crystal	symmetry	system	functional	remark	result
LuCo	R3̄m, No. 166	-	SCAN	-	magnetic moment per atom 0.50 μB per atom
Ag₂TiTe₃	Cmc2₁, No. 36	-	SevenNet-0 (machine-learned potential)	without LO-TO splitting	top zone-centre optical mode 231 1/cm
RuNi2Pt2Pd	P4/mmm	-2% biaxial strain in the (001) plane	HSEsol	-	density of states within about 0.2 eV of the Fermi energy 0.498 states/eV per atom; spin polarisation in the vicinity of the Fermi level -19.33 %; largest local magnetic moment (spin contribution) 1.203 μB
LuInCl₆	C2/m, No. 12	-	HSE06+D3	-	density 3.594 g/cm^3; mean nearest-neighbour (NN) spacing 2.547 angstrom; cell length a 12.50 angstrom; lattice parameter b 11.42 angstrom; lattice constant c 6.613 angstrom; angle between the a and c axes of the conventional cell 100.3 °
ordered BiYTe₁.₅S₁.₅	Pm, No. 6	-	HSE06+D3	-	mean atomic volume 30.2 Å³/atom
PtCo₂Ni₉	P4/mmm, No. 123	under 4 GPa	MACE-MPA-0 (machine-learned potential)	-	compression modulus 246 GPa
Fe₇GaAl₄	P3̄m1, No. 164	-	HSE06 hybrid DFT	-	mean atomic volume 13.1 Å³/atom
ZnBi2O4	C2/m	-	PBEsol+D3(BJ)	doubtful: it includes the strain energy of another functional's geometry	ΔH_f -1.21 eV atom⁻¹
CdIn₂SiO₆	R3, No. 146	62% unlike-species pairs, R3 ordering	HSE06 hybrid DFT	-	mean atomic volume 11.1 Å³/atom
YPt5	Cm	-	DFT (PBEsol)	-	density of states within about 0.4 eV of the Fermi energy 0.858 states/eV per atom
CoVO4	Cmmm	-2% biaxial strain in the (100) plane	r2SCAN meta-GGA	-	density of states within about 0.2 eV of the Fermi energy 0.352 states/eV per atom; elastic strain energy 16.17 meV/atom; mean in-plane normal stress in the tension-positive convention -14.48 GPa
ordered Ta₀.₂Nb₀.₈Mo	P4/mmm, No. 123	-	PET-OMat-S (machine-learned potential)	-	compression modulus 213 GPa
TiCoNi₂Al₄	P4/mmm, No. 123	-	r2SCAN meta-GGA	-	ΔH_f -0.51 eV atom⁻¹
CH₂Br₂	C2/c, No. 15	-	r2SCAN+D3(BJ)	-	cell length a 12.07 angstrom; lattice parameter b 4.395 angstrom; lattice constant c 14.59 angstrom; density 3.179 g/cm^3; mean nearest-neighbour (NN) spacing 1.425 angstrom; angle between the a and c axes of the conventional cell 110.2 °
Al₃NiRh	P3m1, No. 156	-	r2SCAN meta-GGA	-	compression modulus 151 GPa
ZnPb₂SnTe₄	P2/m, No. 10	-	DFT (PBEsol)	-	density of states within about 0.2 eV of the Fermi energy 0.169 states/eV per atom
Hf2Ti2NbN5	R-3m	-	HSE06 hybrid DFT	-	calculated band-gap energy 0.00 eV
GeC₂N₄	Pn3̄m, No. 224	-	PET-OMat-S (machine-learned potential)	-	ΔH_f 0.16 eV atom⁻¹
SiO2	P6222	+0.8% uniaxial strain along [0001]	DFT (PBEsol)	doubtful	harmonic mean of the directional hole effective masses 2.630 m_e
TiMo₃S₂Se₆	P3m1, No. 156	-	rev-vdW-DF2	-	density of states within about 0.4 eV of the Fermi energy 0.169 states/eV per atom
CaRhN	P4₂/mmc, No. 131	-	r2SCAN meta-GGA	-	refractive index at 193 nm 1.606; k at 193 nm 1.254
Fe5Al	C2/m	no spin	r2SCAN meta-GGA	-	density of states within about 0.2 eV of the Fermi energy 1.523 states/eV per atom; relative energy vs. the run started from ferromagnetic order 784.0 meV per Fe atom
SnGeSSe	Pmmn	-	AM05+SOC	-	mean atomic volume 22.5 Å³/atom
Mg₂MnN₃	P1̄, No. 2	-1% [001] uniaxial strain	r2SCAN meta-GGA	-	calculated band-gap energy 0.75 eV
C₂H₇ClN₄O₄S	P1̄, No. 2	-	optPBE-vdW	-	calculated min. direct gap 3.192 eV
MgSnSSe	P6₃mc, No. 186	-	rev-vdW-DF2	-	ΔH_f -0.85 eV atom⁻¹
LuVPO	Pmma	on the lattice of LuVAsO	HSE06 hybrid DFT	-	magnetic moment per atom 0.00 μB per atom
C₃F₆	P1̄, No. 2	under 4 GPa	r2SCAN+D4	-	mean atomic volume 10.3 Å³/atom
BaPbHf2O6	Pmm2	+6.75% shear strain between [001] and [010]	GW (G0W0@PBE)	-	calculated min. direct gap 4.658 eV
V₂Co	I4/mcm, No. 140	-	SevenNet-0 (machine-learned potential)	-	G_Hill 43.82 GPa; E_Hill 122.7 GPa; second-order elastic constant C11 231.0 GPa; second-order elastic constant C12 187.8 GPa; second-order elastic constant C13 175.8 GPa; second-order elastic constant C33 305.4 GPa
In₂Al₅As₄P₃	R3m, No. 160	under 2 GPa	HSE06 hybrid DFT	-	cell length a 3.999 angstrom; lattice constant c 68.81 angstrom; density 3.957 g/cm^3; mean nearest-neighbour (NN) spacing 2.431 angstrom; shortest Al–neighbor distance in the first coordination shell 2.354 angstrom; largest Al–ligand distance in the first coordination shell 2.446 angstrom
CaGeTe₂	P4/mmm, No. 123	-	DFT (PBEsol)	doubtful	mean high-frequency relative permittivity 25.73; n_avg (long-wavelength limit, mean over directions) 5.073